Formula & Space group & System & Functional & Remark & Result \\
\hline
orthorhombic CaMg5Ag2 & Immm, #71 & (010) slab, 4.3 Å film & r2SCAN+D3(BJ)-ATM & - & work function Φ 3.34 eV \\
rhombohedral Ga7AlP4As4 & R3m, #160 & Cd_Ga (site 2 of 7), 14.3% Cd & TPSS & doubtful: the k-mesh, or the interpolation on it, may be too coarse & net spin magnetic moment per cell 0.368 μ_B; largest on-site spin moment 0.148 μ_B \\
tetragonal Nb4Mo & I4/m, #87 & - & mBEEF & - & density of electronic states g(E) within roughly 0.2 eV on either side of the Fermi level 1.141 states/eV per atom \\
GdS2 & P21/c & (001) surface, 3.9 Å film & HISS & - & EA 3.31 eV \\
tetragonal NbNiAl2 & P4/mmm, #123 & (110) slab, 4.0 Å film & BLYP & doubtful & density of electronic states g(E) within roughly 0.2 eV on either side of the Fermi level 0.547 states/eV per atom \\
monoclinic Ba3In2Sn3 & P21/m, #11 & Al_Sn (9-fold site), 1 in 12 & DFT (r2SCAN) & - & lattice parameter a 4.991 angstrom; unit-cell edge length b 16.90 angstrom; lattice constant c 7.089 angstrom; average distance from the impurity site to the 2 nearest atoms 2.901 angstrom; relative change in volume per atom -0.311 % \\
orthorhombic Ag2C2N2TeS & Pmn21, #31 & - & PET-MAD-S 1.6 (machine-learned potential) & - & enthalpy of formation 0.27 eV atom⁻¹ \\
Hf5C3Sn2 & P-1 & - & r2SCAN+D3(BJ)+SOC & - & density of electronic states g(E) within roughly 0.4 eV on either side of the Fermi level 0.263 states/eV per atom \\
hexagonal UPt3 & P63/mmc, #194 & (0001) slab, 9.9 Å film & DFT (LDA) & - & density of electronic states g(E) within roughly 0.2 eV on either side of the Fermi level 1.900 states/eV per atom; spin polarization near EF 75.72 %; largest on-site spin moment 1.519 μ_B \\
trigonal MnFeSi & P3m1, #156 & - & PBEsol+DMFT & not the ground state & largest screened d-shell local moment in the paramagnetic phase 2.394 μ_B; maximum equal-time d-shell moment 2.809 μ_B \\
trigonal AlBN2 & P3m1, #156 & neutral V_N (next to 1 B), 36-atom cell & DFT (LDA) & - & net spin magnetic moment per cell 1 μ_B; largest on-site spin moment 0.415 μ_B \\
Cu8GaSiGe & Imm2 & - & DFT (r2SCAN) & - & enthalpy of formation -0.02 eV atom⁻¹ \\
NaFeGe2O6 pyroxene & - & (001) slab, 7.9 Å film & MS1 & not the ground state & ionization potential (IP) 6.34 eV \\
MgZn2F6 & P-31m & (10-10) surface, 8.8 Å film & hybrid DFT (HSE06) & - & E_surf 0.69 J/m² \\
orthorhombic Ti5Pt3 & Cmmm, #65 & Co_Pt (next to 4 Pt and 8 Ti), 1 in 12 & hybrid DFT (HSE06) & - & ΔE_sub 2.07 eV \\
RbBS3 & P21/c & (001) surface, 11.2 Å film & HISS & - & theoretical energy gap 3.78 eV \\